Computed values

Calculations on Cr2SO9 (Cmmm, orthorhombic) with SevenNet-0 (machine-learned potential) yield a bulk modulus K of 117 GPa.

Calculations on PdFe (P-3m1) with EAM (force field) yield a softest optical mode frequency at q = 0 (negative if unstable) of 67.06 cm-1.

With DFT-PBE, we obtain for Co3ZnSi5 (P3m1, trigonal) (ε_biax = +2.4% in the (0001) plane) (remark: doubtful) a density of states within about 0.2 eV of the Fermi energy of 0.530 states/eV per atom and an energy difference ΔE with respect to the unstrained lattice of 10.45 meV per atom.

Calculations on Zr2Ti2CrN5 (Immm, orthorhombic) with DFT-PBEsol yield a cell length a of 3.078 Å, a lattice constant b of 4.367 Å, a lattice parameter c of 15.35 Å, a crystallographic density Dx of 6.441 g cm⁻³, an average nearest-neighbor distance of 2.133 Å and a distance from chromium to the closest atom in its first coordination shell of 2.149 Å.

Calculations on Al4SbAs3 (P-43m) (+1.5% uniaxial strain along [001]) with CHGNet 0.3.0+D3(BJ) (machine-learned potential) yield an energy difference ΔE with respect to the unstrained lattice of 0.129 meV per atom and a uniaxial stress (+ tensile, − compressive) of 0.110 GPa.

With HSE06@PBE, we obtain for Sn2SSe3 (P-3m1, trigonal) a computed electronic band gap of 1.10 eV.

With r²SCAN+rVV10, we obtain for WSnS4 (Pmn21) a density of states within about 0.4 eV of the Fermi energy of 0.308 states/eV per atom.

With DFT-PBE, we obtain for Mg3ScAg4 (Im-3m, cubic) a density of states within about 0.4 eV of the Fermi energy of 0.596 states/eV per atom.

With DFT-r2SCAN, we obtain for BaScNiF7 (C2/c) a net spin moment of 0.20 μB/atom.

Calculations on Cd4Mg2S3Se3 (P-3m1, trigonal) with RPBE (remark: doubtful: the gap is so narrow that the bands may be crossed or inverted) yield a computed minimum direct energy gap of 0.384 eV.

With MACE-MPA-0+D3(BJ) (machine-learned potential), we obtain for Zn2SeTe (P-4m2) a V/N of 25.6 Å³/atom.

Calculations on Fe2RhPt3Ni2 (Cmmm, orthorhombic) with SevenNet-0 (machine-learned potential) yield a shear modulus (VRH average) of 72.91 GPa, a Young's modulus E in the Hill approximation of 192.2 GPa, a Poisson's ratio (Voigt–Reuss–Hill average) of 0.318, a longitudinal sound speed in the polycrystalline material of 4.366 km s⁻¹, a speed of sound (shear waves, polycrystal) of 2.255 km s⁻¹ and a Debye characteristic temperature from elastic data of 317.4 K.

With DFT-PBE, we obtain for ZrTi2Pb2Sn2 (Fmmm, orthorhombic) a ΔEf of 0.02 eV per atom.

Calculations on Ga5Al3Se6S2 (P3m1, trigonal) (ε_biax = +2% in the (0001) plane) with DFT (LDA) yield a harmonic mean of the directional hole effective masses of 0.191 m₀.

With GFN1-xTB (tight binding), we obtain for ZrS2 (P2_1/c, monoclinic) (ε = +1.5% along [001], all other strain components zero) a harmonic mean of the directional hole effective masses of 0.729 m₀, an energy difference ΔE with respect to the unstrained lattice of 1.326 meV per atom and a uniaxial stress (+ tensile, − compressive) of 1.359 GPa.

With DFT-PBEsol, we obtain for CSi11 (R3, rhombohedral) a computed minimum direct energy gap of 0.676 eV.